Calculations on a crystal of WS2 with niobium doping of 10^20.55 per cm³, thermally annealed at 425 °C following 925 °C growth at anion share 0.7 under hydrogen at 10^−3.5 bar with VASP (PBEsol with hybrid band edges) (remark: hydrogen from H2 or its compound with the anion, whichever gives it the lower chemical potential) yield a log₁₀ of the free-hole density nh in cm⁻³ of 20.55, an acceptor level EA of 0.186 eV and a supersaturation (μ − μ_sat) of 0.173 eV.
With our DFT code (r2SCAN), we obtain for Si grown at 1050 °C and doped with Ga to 10^18.9 cm⁻³ a log₁₀ of the free-hole density nh in cm⁻³ of 18.90, an acceptor level EA of 0.0398 eV and a supersaturation (μ − μ_sat) of -0.546 eV.
With VASP (PBEsol with hybrid band edges), we obtain for GaSe grown in a hydrogen ambient (10^0 bar, 900 °C, anion share 1) with Zn at a doping level of 10^17.9 cm⁻³ a log₁₀ of the free-hole density nh in cm⁻³ of 15.59 and a supersaturation (μ − μ_sat) of -0.0778 eV.
Calculations on zinc-doped InAs containing 47 mol% GaAs, with a dopant concentration of 10^18.5 cm⁻³, after growth in 10^−1 bar of hydrogen at 850 °C and anion share 0.6 followed by annealing at 400 °C with VASP (PBEsol) yield a log₁₀ of the free-hole density nh in cm⁻³ of 18.57, an acceptor level EA of 0.0181 eV and a supersaturation (μ − μ_sat) of -0.960 eV.
Calculations on BAs:Be (N_Be = 10^18.75 cm⁻³, T_growth = 900 °C, anion share = 1) with HSE (25% exact exchange, 33% in cubic BN) defect energies in mass action yield a log₁₀ of the free-hole density nh in cm⁻³ of 18.75 and a supersaturation (μ − μ_sat) of -0.104 eV.
With our DFT code (r2SCAN), we obtain for lithium-doped MgTe containing 50 mol% ZnTe, with a dopant concentration of 10^18.5 cm⁻³, after growth in 10^−1 bar of hydrogen at 1000 °C and anion share 1 followed by annealing at 500 °C a log₁₀ of the free-hole density nh in cm⁻³ of 18.45, a log₁₀(solubility/cm⁻³) of 20.90 and a supersaturation (μ − μ_sat) of -0.838 eV.
With our DFT code (r2SCAN), we obtain for ZnTe:As (N_As = 10^17.5 cm⁻³, T_growth = 500 °C, anion share = 0) a log₁₀ of the free-hole density nh in cm⁻³ of 17.42 and a supersaturation (μ − μ_sat) of -0.666 eV.
Calculations on AlAs:Cd (N_Cd = 10^19 cm⁻³, T_growth = 900 °C, anion share = 0.85) with our DFT code (r2SCAN) yield a log₁₀ of the free-hole density nh in cm⁻³ of 18.33, a log₁₀(solubility/cm⁻³) of 19.67 and a supersaturation (μ − μ_sat) of -0.291 eV.
Calculations on a crystal of WSe2 with niobium doping of 10^18.5 per cm³, thermally annealed at 675 °C following 800 °C growth at anion share 0.6 under hydrogen at 10^−4 bar with VASP (PBEsol with hybrid band edges) yield a log₁₀ of the free-hole density nh in cm⁻³ of 17.77, an acceptor level EA of 0.139 eV, a log₁₀(solubility/cm⁻³) of 20.59 and a supersaturation (μ − μ_sat) of -0.943 eV.
With VASP (PBEsol with hybrid band edges), we obtain for Ge grown at 800 °C and doped with Al to 10^20.02 cm⁻³ a log₁₀ of the free-hole density nh in cm⁻³ of 20.02, an acceptor level EA of 0.00694 eV, a log10 of the number of compensating elementary charges per cm³ of 13.42, a log₁₀(solubility/cm⁻³) of 20.35 and a supersaturation (μ − μ_sat) of -0.197 eV.
With VASP (PBEsol with hybrid band edges), we obtain for a crystal of GaAs with beryllium doping of 10^18.5 per cm³, thermally annealed at 550 °C following 1000 °C growth at anion share 0.57 under hydrogen at 10^−1 bar a log₁₀ of the free-hole density nh in cm⁻³ of 18.50, a log10 of the number of compensating elementary charges per cm³ of 15.99 and a supersaturation (μ − μ_sat) of -0.971 eV.
Calculations on BP:Be (N_Be = 10^19.55 cm⁻³, T_growth = 1100 °C, anion share = 0.6) with VASP (PBEsol) yield a log₁₀ of the free-hole density nh in cm⁻³ of 19.55, an acceptor level EA of 0.0710 eV and a supersaturation (μ − μ_sat) of 0.0669 eV.
Calculations on silver-doped SnSe with a dopant concentration of 10^19.3 cm⁻³, grown at 300 °C and anion share 1 with VASP (PBEsol with hybrid band edges) yield a log₁₀ of the free-hole density nh in cm⁻³ of 19.21, a log10 of the number of compensating elementary charges per cm³ of 17.39 and a supersaturation (μ − μ_sat) of 0.225 eV.
With VASP (PBEsol), we obtain for Si, doped with 10^19.8 cm⁻³ B, grown at 1000 °C a log₁₀ of the free-hole density nh in cm⁻³ of 19.80 and a supersaturation (μ − μ_sat) of -0.0340 eV.
Calculations on a crystal of MoS2 with niobium doping of 10^19.5 per cm³, thermally annealed at 425 °C following 1000 °C growth at anion share 0.3 under hydrogen at 10^−3.5 bar with VASP (PBEsol) (remark: hydrogen from H2 or its compound with the anion, whichever gives it the lower chemical potential) yield a log₁₀ of the free-hole density nh in cm⁻³ of 19.04 and a supersaturation (μ − μ_sat) of -0.627 eV.
Calculations on ZnTe with 32% MgTe, doped with 10^17.3 cm⁻³ Li, grown at 600 °C with anion share 1 with VASP (PBEsol) yield a log₁₀ of the free-hole density nh in cm⁻³ of 17.51 and a supersaturation (μ − μ_sat) of -0.747 eV.